When a random alloy of V0.722Cr0.278Si2 [P6222] is calculated with r2SCAN, the atomic volume is 12.2 Å³ per atom.